First-principles data

According to HSE06 hybrid DFT, wurtzite AlN with silicon substituted on 12.5% of cation sites and a compensating cation-vacancy concentration of 4.17% of cation sites (fully relaxed, single Al$_{40}$Si$_6$N$_{48}$ SQS, single domain) (remark: the same calculation in r2SCAN+rVV10 missed its lab check) has a piezoelectric constant d33 of 5.5 pm/V, a piezoelectric constant d31 of -2.1 pm/V, a piezoelectric constant d15 of -2.7 pm/V and a piezoelectric constant d33,f of a clamped film (along c) of 4.24 pm/V.
At the ωB97M-V/SMD//B3LYP-D4 level, In-N bond breaking by HF(aq) in InN modeled as an In(OH)$_2$(H$_2$O)-NH$_2$ cluster (3 added explicit waters, c(etchant) = 1 mol/L, via initial addition of the new group to the metal) (remark: this method missed its lab check; includes the metal's uptake of water; the metal may hold too few waters) shows a Gibbs energy of the reactant complex relative to the separated reactants (25 °C) of -32.6 kJ/mol, a Gibbs energy of the first transition state relative to the separated reactants (In-F forms, 25 °C) of -9.7 kJ/mol, a Gibbs energy of the intermediate relative to the separated reactants (with the bond whole and a new group other than water on the metal, 25 °C) of -41.5 kJ/mol, a Gibbs energy of the second transition state relative to the separated reactants (In-N breaks, 25 °C) of 8.2 kJ/mol and a Gibbs energy of the product complex relative to the separated reactants (25 °C) of -8.4 kJ/mol.
According to ωB97M-V//r²SCAN+rVV10, the reaction In(OCH3)2* + F* → In vacancy + InF(OCH3)2(g) at a top In atom (originally bonded to 6 F) on InF$_3$ (01$\bar{1}$2) surface (surface area of 1.17 nm² per cell) (remark: not checked against measurements) has a desorption energy of the etch product of 5.23 eV.
According to RPBE on rescaled r²SCAN geometries, one additional O atom incorporated in an amorphous WSi$_2$ matrix (one cell, most stable site, distances to neighboring Si atoms 1.76, 1.77 and 1.77 Å, without ZPE correction) (remark: not checked against measurements; a learned potential made the glass) has a solution energy at the most stable site (per atom, from triplet O2 gas) of -2.78 eV.
At the r²SCAN+rVV10 level, one Rh adatom on O/TiN(111) (θ_O = 1 ML, O on the sites of the next N layer) (remark: an idealized termination) shows a distance to the nearest O atom (at its lowest site) of 2.12 Å, a height above the clean surface's outermost atom (at its lowest site) of 1.00 Å, a Bader charge (at its lowest site) of 0.25 e and a magnitude of its Hirshfeld spin moment (at its lowest site) of 0.00 μB.
According to ωB97M(2)//PBE0-D3(BJ), the gas-phase reaction SeH2 + NH3 → SeH(NH2) + H2 (remark: not checked against measurements; the barrier from the reactants' complex may be much higher) has an activation enthalpy at 298 K (one step, from separated reactants) of 309.9 kJ/mol.
At the rev-vdW-DF2 level, BF$_3$/W(110) (remark: this method missed its lab check) shows an adsorption energy (negative if bound) of -0.64 eV and a formation energy (against HF(g), BH3(g) and H2(g)) of -4.79 eV.
At the r2SCAN meta-GGA level, a sulfur dopant on a carbon site (S$_{\mathrm{C}}$) in 4H-SiC (substitutional site 2b, coordination number 4 with Si ligands, mean bond length at the site 1.88 Å) (remark: this charge state isn't settled) shows a distance from the S atom to its nearest neighbour, Si (charge 0) of 2.16 Å and a displacement of the S atom from the lattice site (charge 0) of 0.08 Å.
At the r2SCAN meta-GGA level, a Zn atom (bonded to 3 O; to 4 O without the defect; 2.12 Å from the defect) at an O vacancy (charge 0; the missing O was bonded to 2 Ga and 2 Zn; nearest metals Ga at 1.4 Å, Ga at 1.6 Å, Zn at 2.1 Å, Zn at 2.5 Å and Zn at 3.3 Å) in amorphous 1:3:6 indium-gallium-zinc oxide (remark: not checked against measurements; a learned potential made the glass; with the core hole its sign may differ) shows an initial-state Zn 1s binding-energy shift (relative to its element's mean in the defect-free film) of 0.28 eV and an initial-state Zn 1s binding-energy shift (relative to the same atom without the defect) of 0.60 eV.
According to r2SCAN meta-GGA, CaSn [Cmcm] (r2SCAN structure, axes c < a < b) has a ballistic conductance per area (across the (001) plane) of 0.274 ×10¹⁵ S/m², a ballistic conductance per area (across the (100) plane) of 0.228 ×10¹⁵ S/m², a ballistic conductance per area (across the (010) plane) of 0.180 ×10¹⁵ S/m², a ballistic conductance per area (across the (110) plane) of 0.232 ×10¹⁵ S/m², a ballistic conductance per area (across the (101) plane) of 0.266 ×10¹⁵ S/m² and a ballistic conductance per area (across the (011) plane) of 0.263 ×10¹⁵ S/m².
According to HSE06 hybrid DFT, a tellurium dopant on an oxygen site (Te$_{\mathrm{O}}$) in monoclinic Ga$_2$O$_3$ (O site, CN = 3 (Ga), d$_{avg}$ = 1.91 Å, M = 1 μB (q = +3), 0 μB (q = +2)) (remark: one charge is never the lowest (negative U); such values missed their lab check) has a relaxation energy (charge +3, from the geometry of charge +2) of 1.08 eV, a Huang Rhys factor (charge +3, from the geometry of charge +2) of 41, an effective phonon energy (charge +3, along the +3/+2 configuration coordinate) of 21 meV, a relaxation energy (charge +2, from the geometry of charge +3) of 1.13 eV, a Huang Rhys factor (charge +2, from the geometry of charge +3) of 44 and an effective phonon energy (charge +2, along the +3/+2 configuration coordinate) of 21 meV.
According to r²SCAN+rVV10, Si on Se's site in 2H-WSe2 [P63/mmc] has a Bader charge of the Si atom (defect charge 0) of 0.26 e, a Bader charge of the Si atom (defect charge -1) of 0.07 e and a Bader charge of the Si atom (defect charge -2) of -0.05 e.
At the rev-vdW-DF2 level, the reaction CH3C(O)NCH2* + O* → CH3C(O)NCH* + OH* on Ni(111) shows a C-H distance in the transition state (breaking bond) of 1.42 Å, a H-O distance in the transition state (forming bond) of 1.27 Å, a magnitude of the transition state's imaginary frequency (rigid slab) of 1573 cm-1, a net Bader charge on the adsorbate in the transition state of -1.31 e and a zero-point correction to the forward barrier of -0.17 eV.
At the RPBE//rev-vdW-DF2 level, the reaction N2H4* → 2 NH2* on Mo(110) precovered with 1.7 (Cp) per nm² (1.75 nm² cell) (remark: the clean surface's cell may differ in width) shows an energy of the transition state less that on the clean surface, both relative to the gas of 0.37 eV.
According to harmonic transition-state theory on rev-vdW-DF2, CH$_3$C(O)CHC(CH$_2$)O* + O* → CH$_2$C(O)CHC(CH$_2$)O* + OH* on Ru(10$\bar{1}$5) (remark: this method missed its lab check on barriers) has a log10 of the forward rate constant in s⁻¹ (200 °C, per site at unit coverages) of -0.9, a log10 of the forward rate constant in s⁻¹ (300 °C, per site at unit coverages) of 1.3, a log10 of the forward rate constant in s⁻¹ (400 °C, per site at unit coverages) of 2.8 and a log10 of the backward rate constant in s⁻¹ (300 °C, per site at unit coverages) of -0.6.
According to r²SCAN ΔSCF, an O atom (neighbours Ga at 1.87 Å (which has 4 O), Ga at 1.92 Å (5 O), In at 2.09 Å (5 O); 2.91 Å from the defect) at an O vacancy (charge 0; the missing O was bonded to 2 In and 1 Ga; nearest metals In at 1.4 Å, Ga at 1.7 Å, In at 2.2 Å, Ga at 3.7 Å and Ga at 3.7 Å) in amorphous-phase InGaZnO$_4$ (remark: not checked against measurements; a learned potential made the glass) has a core-level O 1s binding-energy shift (relative to its element's mean in the defect-free film) of 0.07 eV.
According to HSE06 on r²SCAN+rVV10 geometries, a free-standing (001) film of 4 cation layers cut from non-polar orthorhombic (Pbcn) HfO2 (indexed on a 4.9 × 5.7 × 5.2 Å cell, bare) (remark: not checked against measurements; the k-mesh can miss a band edge) has an ionisation energy (mean of both faces) of 7.61 eV, an electron affinity (mean of both faces) of 2.56 eV and a calculated band gap (counting any surface states) of 5.06 eV.
According to r²SCAN-D4/SMD//B3LYP-D4, Si–O bond cleavage in SiF$_3$-OSiH$_3$ (a cluster model of SiO$_2$) by H$_2$F$_3$⁻ in aqueous solution (with 3 extra explicit water molecules and 1 M etchant, via an associative route other than the lowest route identified) (remark: this method missed its lab check) has a Gibbs energy barrier at 25 °C (largest rise from the reactants or any minimum reached first) of 26.8 kJ/mol.
According to transition-state theory on r²SCAN+rVV10 with PBEsol's prefactor, a single Mo adatom on Ta(110) with Co in a quarter of its top layer (remark: not checked against measurements; the adatom is metastable, as it's lower once it enters or rearranges the surface; the slab's magnetism may be an artefact; the added element's arrangement is assumed) has a rate per path of hopping in the easiest direction (25 °C) of 6.5e-16 s⁻¹, a rate per path of hopping in the easiest direction (100 °C) of 2.5e-10 s⁻¹, a rate per path of hopping in the easiest direction (250 °C) of 0.00060 s⁻¹ and a rate per path of hopping in the easiest direction (400 °C) of 2.1 s⁻¹.
At the r2SCAN meta-GGA level, the 30° Shockley partial dislocation in BN [F$\bar{4}$3m, cubic] (dislocation with b = 1/6⟨112⟩ lying along ⟨110⟩ in the (111) slip plane, lowest-lying core structure located, periodic dipole model, 12 Å between cores) (remark: not checked against measurements; the cell has little or no gap, so it may not be converged) shows a core energy (core radius b, mean of the B and N cores) of 0.638 eV/Å and a line energy (core, elastic and stacking fault parts, mean of the B and N cores) of 1.485 eV/Å.
According to optB88-vdW//rev-vdW-DF2, atomic H adsorbed on N-terminated ε-TaN(10-11) (remark: the same calculation in rev-vdW-DF2 missed its lab check) has a formation energy (against H2(g)) of -0.95 eV.
At the HSE06 hybrid DFT level, interstitial Ir in β-Si3N4 [P63/m] (in its lowest form at each charge) (remark: the supercell may bias an open shell's anisotropy; not checked against measurements) shows a transition level above the valence band top at a hydrostatic volume change of -1.5% (0/-1) of 3.284 eV, a transition level above the valence band top at a hydrostatic volume change of +1.5% (0/-1) of 3.275 eV, a transition level above the valence band top at -2% biaxial strain in the (001) plane (0/-1) of 3.198 eV, a transition level above the valence band top at +2% biaxial strain in the (001) plane (0/-1) of 3.318 eV, a transition level above the valence band top at -1% strain under uniaxial stress along [100] in the most favourable orientation (0/-1) of 3.155 eV and a transition level above the valence band top at +1% strain under uniaxial stress along [100] in the most favourable orientation (0/-1) of 3.143 eV.
At the HSE06-D3//r²SCAN+rVV10 level, tricarbonyl(1,3-cyclohexadiene)ruthenium adsorbed on α-cristobalite SiO2(101) with 4.9 single silanols per nm² (associative (non-dissociative) adsorption at 0.61 nm⁻²) (remark: the same calculation in r2SCAN+rVV10 missed its lab check) shows an adsorption energy (negative if bound) of -0.73 eV.
According to HSE06 + Boltzmann transport with a constant mean free path, Hf$_3$Nb$_2$Ga$_3$ [P6$_3$/mcm, hexagonal] (DFT-r2SCAN optimised crystal structure) (remark: the same calculation in r2SCAN missed its lab check; a component's sign depends on the scattering that is assumed) has an ordinary weak-field Hall coefficient at 295 K (negative if electron-like) (field along a) of -7.98 ×10⁻¹⁰ m³/C, an ordinary weak-field Hall coefficient at 295 K (negative if electron-like) (field along c) of -8.18 ×10⁻¹⁰ m³/C and an ordinary weak-field Hall coefficient at 295 K (negative if electron-like) (averaged over directions) of -8.05 ×10⁻¹⁰ m³/C.